DFT results

| Formula | Space group | Functional | Remark | Result |
|---|---|---|---|---|
| Li2AgSn | F-43m | r²SCAN | not checked against measurements | squared Drude plasma energy 43.5 eV² |
| Pt2CdZn | P4/mmm, #123 | r2SCAN+SOC | not checked against measurements | squared Drude plasma energy (along a) 41.4 eV²; squared Drude plasma energy (along c) 56.9 eV² |
| PtAg3 | Pm-3m | GGA-PBEsol | not checked against measurements | squared Drude plasma energy 50.7 eV² |
| LaPd2Si2 | I4/mmm, #139 | RPBE | not checked against measurements | squared Drude plasma energy (along a) 18.4 eV²; squared Drude plasma energy (along c) 37.0 eV² |